Simulation summary

Crystal, Space group, Theory, Result
monoclinic Ti6CS2, C2/m, r2SCAN, stiffness matrix element C11 191 GPa; stiffness matrix element C12 125 GPa; stiffness matrix element C13 118 GPa; stiffness matrix element C22 293 GPa; stiffness matrix element C23 104 GPa; stiffness matrix element C33 282 GPa
triclinic BiAlBr6, P-1, r2SCAN+rVV10, stiffness matrix element C44 8.1 GPa; stiffness matrix element C55 6.1 GPa; stiffness matrix element C66 5.3 GPa; stiffness matrix element C14 -0.3 GPa; stiffness matrix element C15 0.3 GPa; stiffness matrix element C16 -2.3 GPa
triclinic C30H22Br8Cd2N4O12, P-1, r2SCAN+rVV10, stiffness matrix element C44 7.7 GPa; stiffness matrix element C55 4.3 GPa; stiffness matrix element C66 4.7 GPa; stiffness matrix element C14 0.7 GPa; stiffness matrix element C15 -2.2 GPa; stiffness matrix element C16 -4.0 GPa
FeB-type YPt, Pnma, r2SCAN, stiffness matrix element C44 47.3 GPa; stiffness matrix element C55 34.3 GPa; stiffness matrix element C66 45.8 GPa
Mn2HfTiO6, R3, r2SCAN+U, stiffness matrix element C11 321 GPa; stiffness matrix element C12 150 GPa; stiffness matrix element C13 124 GPa; stiffness matrix element C33 255 GPa; stiffness matrix element C44 80.6 GPa; stiffness matrix element C14 3.8 GPa
trigonal AlGeO3, P-31m, r2SCAN, stiffness matrix element C11 336 GPa; stiffness matrix element C12 91.6 GPa; stiffness matrix element C13 70.2 GPa; stiffness matrix element C33 215 GPa; stiffness matrix element C44 47.2 GPa; stiffness matrix element C15 -20.1 GPa
Nb2RhIrGe2, Pm, r2SCAN, stiffness matrix element C11 315 GPa; stiffness matrix element C12 144 GPa; stiffness matrix element C13 132 GPa; stiffness matrix element C22 315 GPa; stiffness matrix element C23 131 GPa; stiffness matrix element C33 328 GPa
LaMg2GaSi, I4mm, r2SCAN, stiffness matrix element C11 115 GPa; stiffness matrix element C12 39.1 GPa; stiffness matrix element C13 40.1 GPa; stiffness matrix element C33 107 GPa; stiffness matrix element C44 49.3 GPa; stiffness matrix element C66 51.2 GPa
monoclinic SrAlF5, P21/c, r2SCAN, stiffness matrix element C46 -8.7 GPa
Ti2Pd3Pt, Cmmm, r2SCAN, stiffness matrix element C11 272 GPa; stiffness matrix element C12 160 GPa; stiffness matrix element C13 161 GPa; stiffness matrix element C22 273 GPa; stiffness matrix element C23 140 GPa; stiffness matrix element C33 281 GPa
hexagonal ScMnSi, P-62m, r2SCAN, stiffness matrix element C11 179 GPa; stiffness matrix element C12 40.8 GPa; stiffness matrix element C13 65.6 GPa; stiffness matrix element C33 176 GPa; stiffness matrix element C44 96.8 GPa
rhombohedral BaCo2(AsO4)2, R-3, r2SCAN+U, stiffness matrix element C11 176 GPa; stiffness matrix element C12 71.7 GPa; stiffness matrix element C13 39.4 GPa; stiffness matrix element C33 57.9 GPa; stiffness matrix element C44 40.8 GPa; stiffness matrix element C14 -6.7 GPa
(C2H5N4)(NO3), Cc, r2SCAN+rVV10, stiffness matrix element C46 1.0 GPa
monoclinic Y5GaTe5, C2/m, r2SCAN+rVV10, stiffness matrix element C44 22.4 GPa; stiffness matrix element C55 40.2 GPa; stiffness matrix element C66 23.4 GPa; stiffness matrix element C15 -14.3 GPa; stiffness matrix element C25 0.3 GPa; stiffness matrix element C35 12.2 GPa
Au5SnGe, P4/mmm, r2SCAN, stiffness matrix element C11 125 GPa; stiffness matrix element C12 88.4 GPa; stiffness matrix element C13 98.9 GPa; stiffness matrix element C33 142 GPa; stiffness matrix element C44 11.2 GPa; stiffness matrix element C66 2.3 GPa
orthorhombic Y2MgRh2, Immm, r2SCAN, stiffness matrix element C44 23.1 GPa; stiffness matrix element C55 36.4 GPa; stiffness matrix element C66 23.6 GPa
orthorhombic LaCoS3, Pnma, r2SCAN, stiffness matrix element C44 58.4 GPa; stiffness matrix element C55 45.7 GPa; stiffness matrix element C66 70.3 GPa
tetragonal Sc5AgAl4, P4/mmm, r2SCAN, stiffness matrix element C11 106 GPa; stiffness matrix element C12 66.5 GPa; stiffness matrix element C13 77.3 GPa; stiffness matrix element C33 96.7 GPa; stiffness matrix element C44 84.2 GPa; stiffness matrix element C66 82.9 GPa
monoclinic Ti2IrS6, C2/m, r2SCAN+rVV10, stiffness matrix element C44 27.2 GPa; stiffness matrix element C55 36.2 GPa; stiffness matrix element C66 20.8 GPa; stiffness matrix element C15 15.9 GPa; stiffness matrix element C25 5.4 GPa; stiffness matrix element C35 30.9 GPa
tetragonal Ca2Bi, I4/mmm, r2SCAN+rVV10, stiffness matrix element C11 64.8 GPa; stiffness matrix element C12 17.3 GPa; stiffness matrix element C13 16.9 GPa; stiffness matrix element C33 91.4 GPa; stiffness matrix element C44 25.5 GPa; stiffness matrix element C66 31.8 GPa
orthorhombic ErAsTe, Pnma, r2SCAN, stiffness matrix element C44 49.5 GPa; stiffness matrix element C55 42.0 GPa; stiffness matrix element C66 69.8 GPa
triclinic NH4ZnBP2O8, P-1, r2SCAN, stiffness matrix element C11 89.7 GPa; stiffness matrix element C12 24.3 GPa; stiffness matrix element C13 29.6 GPa; stiffness matrix element C22 70.9 GPa; stiffness matrix element C23 43.2 GPa; stiffness matrix element C33 67.1 GPa
triclinic C6H12CaO12S2, P-1, r2SCAN+rVV10, stiffness matrix element C11 29.1 GPa; stiffness matrix element C12 10.0 GPa; stiffness matrix element C13 10.5 GPa; stiffness matrix element C22 36.1 GPa; stiffness matrix element C23 17.2 GPa; stiffness matrix element C33 99.3 GPa
monoclinic Y4GeSbSe2, P2/m, r2SCAN+rVV10, stiffness matrix element C46 18.9 GPa
tetragonal Rb4TlBr5, I4/m, r2SCAN+rVV10, stiffness matrix element C16 7.7 GPa
TiRhAl5, P4/mmm, r2SCAN, stiffness matrix element C11 234 GPa; stiffness matrix element C12 51.2 GPa; stiffness matrix element C13 79.7 GPa; stiffness matrix element C33 232 GPa; stiffness matrix element C44 76.0 GPa; stiffness matrix element C66 55.4 GPa
orthorhombic CaIn2O4, Cmcm, r2SCAN, stiffness matrix element C11 292 GPa; stiffness matrix element C12 85.3 GPa; stiffness matrix element C13 82.2 GPa; stiffness matrix element C22 264 GPa; stiffness matrix element C23 122 GPa; stiffness matrix element C33 248 GPa
tetragonal Mg3Pd4Al, I4/mmm, r2SCAN, stiffness matrix element C11 187 GPa; stiffness matrix element C12 57.2 GPa; stiffness matrix element C13 110 GPa; stiffness matrix element C33 127 GPa; stiffness matrix element C44 69.2 GPa; stiffness matrix element C66 11.9 GPa
tetragonal Ti5GaSn2, I4/mcm, r2SCAN, stiffness matrix element C11 212 GPa; stiffness matrix element C12 50.3 GPa; stiffness matrix element C13 85.8 GPa; stiffness matrix element C33 158 GPa; stiffness matrix element C44 57.7 GPa; stiffness matrix element C66 78.6 GPa
monoclinic Pt4Ag5, Cm, r2SCAN, stiffness matrix element C44 54.6 GPa; stiffness matrix element C55 42.8 GPa; stiffness matrix element C66 35.7 GPa; stiffness matrix element C15 13.2 GPa; stiffness matrix element C25 13.3 GPa; stiffness matrix element C35 -17.3 GPa
Ba2MgZrSe5, Cmc21, r2SCAN+rVV10, stiffness matrix element C11 89.2 GPa; stiffness matrix element C12 25.0 GPa; stiffness matrix element C13 32.1 GPa; stiffness matrix element C22 56.9 GPa; stiffness matrix element C23 30.1 GPa; stiffness matrix element C33 59.1 GPa
Ca2ZnSbAs, P21/m, r2SCAN+rVV10, stiffness matrix element C46 0.5 GPa